When the (11-20) surface of CuPt-ordered GaAlAs2 (R3m) (10.2 Å film) is calculated with r²SCAN (remark: doubtful: it includes the strain energy of another functional's geometry), the surface energy is 0.79 J/m².

We ran MACE-MPA-0+D3(BJ) (machine-learned potential) on the (11-20) surface plane of Al2GaP2As (#156) (film thickness 3.9 Å) and found that its surface energy is 0.92 J/m².

We ran GGA-PBE on the (010) surface of Zr2VCoH6 (Amm2) (7.2 Å film) and found that its surface energy is 1.54 J/m².

We ran WC on the (100) surface plane of LiFeP (#129) (film thickness 5.5 Å) (remark: doubtful: it includes the strain energy of another functional's geometry) and found that its surface energy is 1.84 J/m².

We ran SCAN on the (100) surface of NaAlGe (P4/nmm) (6.3 Å film) (remark: doubtful: it includes the strain energy of another functional's geometry) and found that its surface energy is 0.71 J/m².

When the (001) surface plane of IrSi (#198) (film thickness 9.5 Å) is calculated with GGA-PBEsol, the surface energy is 1.60 J/m².

When the (010) surface plane of Fe6Co5Ni (#65) (film thickness 11.9 Å) is calculated with PET-OMat-S (machine-learned potential), the surface energy is 2.28 J/m².

We ran r²SCAN on the (100) surface of CsAuO (Cmcm) (5.8 Å film) and found that its surface energy is 0.22 J/m².

When the (001) surface plane of B1 CsCl (film thickness 13.8 Å) is calculated with LDA (remark: doubtful: it includes the strain energy of another functional's geometry), the surface energy is 0.18 J/m².

When the (11-20) surface of YSeH (P-6m2) (5.7 Å film) is calculated with PET-MAD-S 1.6 (machine-learned potential), the surface energy is 1.19 J/m².

We ran GGA-PBEsol on the (11-20) surface plane of Ga3Al2NP4 (#160) (film thickness 7.5 Å) and found that its surface energy is 0.70 J/m².

We ran r²SCAN on the (111) surface plane of Nb (#229) (film thickness 8.5 Å) (remark: doubtful: it includes the strain energy of another functional's geometry) and found that its surface energy is 2.54 J/m². In experiments on Nb (Im-3m), the mean surface energy is 2.1 J/m² (high temperature, printed temperature unit doubtful).

When the (010) surface plane of PdNiSi2 (#31) (film thickness 16.1 Å) is calculated with SevenNet-0 (machine-learned potential), the surface energy is 1.14 J/m².

When the (11-20) surface plane of Ba2N (#166) (film thickness 3.9 Å) is calculated with r²SCAN, the surface energy is 0.21 J/m².

We ran GGA-PBEsol on the (100) surface plane of Tl2FeGeTe4 (#121) (film thickness 8.2 Å) and found that its surface energy is 0.20 J/m².

When the (100) surface of FeCoPt (Imm2) (5.3 Å film) is calculated with EAM (force field), the surface energy is 2.66 J/m².

When the (100) surface plane of In2GaSb3 (#119) (film thickness 6.8 Å) is calculated with LDA (remark: doubtful: it includes the strain energy of another functional's geometry), the surface energy is 0.61 J/m².

When the (001) surface plane of NiAl2 (#71) (film thickness 12.0 Å) is calculated with r²SCAN (remark: doubtful: it includes the strain energy of another functional's geometry), the surface energy is 1.83 J/m².

When the (010) surface plane of InGa2P3 (#44) (film thickness 11.8 Å) is calculated with GGA-PBE (remark: doubtful: it includes the strain energy of another functional's geometry), the surface energy is 0.73 J/m².

We ran GGA-PBEsol on the (001) surface plane of LuNi4P2 (#136) (film thickness 3.5 Å) and found that its surface energy is 2.10 J/m².

When the (110) surface plane of beta1-NiZn (film thickness 5.8 Å) is calculated with PET-OMat-S (machine-learned potential), the surface energy is 1.59 J/m².

When the (001) surface plane of BaSn (#63) (film thickness 9.4 Å) is calculated with GGA-PBE, the surface energy is 0.51 J/m².

We ran GGA-PBEsol on the (110) surface of LiGaSe2 (I-42d) (4.2 Å film) and found that its surface energy is 0.28 J/m².

We ran SevenNet-l3i5 (machine-learned potential) on the (11-20) surface plane of In2CO (#160) (film thickness 5.5 Å) and found that its surface energy is 1.01 J/m².

We ran SevenNet-0 (machine-learned potential) on the (11-20) surface plane of alpha-MoB2 (#191) (film thickness 9.1 Å) and found that its surface energy is 1.13 J/m².

When the (110) surface plane of rock salt CsF (film thickness 12.8 Å) is calculated with PET-MAD-S 1.6 (machine-learned potential), the surface energy is 0.31 J/m².

We ran LDA on the (100) surface plane of ordered Hf0.5Zr0.5O2 (#59) (film thickness 3.5 Å) and found that its surface energy is 1.21 J/m².

We ran MACE-MPA-0 (machine-learned potential) on the (110) surface of NbP (I41md) (8.2 Å film) and found that its surface energy is 1.85 J/m².

When the (11-20) surface plane of ordered Ga0.5In0.5Sb (#156) (film thickness 4.4 Å) is calculated with LDA, the surface energy is 0.46 J/m².

When the (001) surface plane of pseudobrookite Fe2TiO5 (film thickness 5.1 Å) is calculated with rigid-ion Morse (force field) (remark: not the ground state), the surface energy is 2.68 J/m².

When the (110) surface of ZrSi2 (Cmcm) (10.7 Å film) is calculated with PET-OMat-S (machine-learned potential), the surface energy is 1.70 J/m².

When the (001) surface plane of Li (#225) (film thickness 17.2 Å) is calculated with PET-OMat-S (machine-learned potential), the surface energy is 0.44 J/m².